## Sb2Se2Te in R-3m, -1% (0001) biaxial strain
PBE+D3(BJ) results
εzz (z normal to the (0001) plane): 1.068 %

## Mo3IrO8 in R-3, -2.4% biaxial strain in the (0001) plane
DFT (PBE) results
εzz (z normal to the (0001) plane): 1.704 %

## Co3Pd2Ni2 in R3m, -1.6% (0001) biaxial strain
DFT (PBE) results
εzz (z normal to the (0001) plane): 1.093 %

## SbInNi2O6 in R3, +1% biaxial strain in the (0001) plane
DFT (PBEsol) results
εzz (z normal to the (0001) plane): -1.142 %

## WCrS2Se2 in P3m1, -1% (0001) biaxial strain
PBE+D3(BJ) results
εzz (z normal to the (0001) plane): 0.396 %

## alpha-quartz-type BPO4, +1% (0001) biaxial strain
DFT (PBEsol) results
εzz (z normal to the (0001) plane): -0.388 %

## Cd2SeTe in R3m, -1.2% biaxial strain in the (0001) plane
DFT (PBE) results
εzz (z normal to the (0001) plane): 0.956 %

## NbMoSe3Te in P3m1, -0.8% (0001) biaxial strain
PBE+D3(BJ) results
εzz (z normal to the (0001) plane): 0.354 %

## Al4Hf3C6 in R-3m, -0.75% biaxial strain in the (0001) plane
DFT (PBEsol) results
εzz (z normal to the (0001) plane): 0.328 %

## four-layer hexagonal BaRuO3, +1% (0001) biaxial strain
DFT (PBEsol) results
εzz (z normal to the (0001) plane): -0.618 %

## Al2PAs in R3m, -2.4% (0001) biaxial strain
DFT (PBEsol) results
εzz (z normal to the (0001) plane): 1.372 %

## 21R-SiC, -1.6% (0001) biaxial strain
DFT (PBE) results
εzz (z normal to the (0001) plane): 0.318 %

## BaSrO2 in R-3m, -3% (0001) biaxial strain
DFT (PBE) results
εzz (z normal to the (0001) plane): 2.008 %

## V2WMoS8 in P-6m2, +0.75% (0001) biaxial strain
rev-vdW-DF2 results
εzz (z normal to the (0001) plane): -0.330 %

## hexagonal ZnS, -2.4% (0001) biaxial strain
DFT (PBE) results
εzz (z normal to the (0001) plane): 1.390 %

## Zr10Al3Sb3 in P-62m, -2.4% (0001) biaxial strain
DFT (PBE) results
εzz (z normal to the (0001) plane): 1.214 %

## Hf2ZrSSe5 in P3m1, +1.5% (0001) biaxial strain
PBE+D3(BJ) results
εzz (z normal to the (0001) plane): -0.617 %

## GaAlN2 in P3m1, +1% biaxial strain in the (0001) plane
DFT (PBEsol) results
εzz (z normal to the (0001) plane): -0.524 %

## NbW3S8 in P-6m2, +2.4% (0001) biaxial strain
PBE+D3(BJ) results
εzz (z normal to the (0001) plane): -0.645 %

## Ta2NbN3 in P-62m, -1.5% (0001) biaxial strain
DFT (PBE) results
εzz (z normal to the (0001) plane): 0.547 %

## W3MoS7Se in P3m1, +2% biaxial strain in the (0001) plane
PBE+D3(BJ) results
εzz (z normal to the (0001) plane): -0.646 %

## NaLiNb2O6 in R3, -1.2% biaxial strain in the (0001) plane
DFT (PBEsol) results
εzz (z normal to the (0001) plane): 0.779 %

## NiCoO2 in R-3m, +0.75% (0001) biaxial strain
DFT (PBEsol) results
εzz (z normal to the (0001) plane): -0.425 %

## SrPbF4 in R-3m, +1% (0001) biaxial strain
DFT (PBE) results
εzz (z normal to the (0001) plane): -1.006 %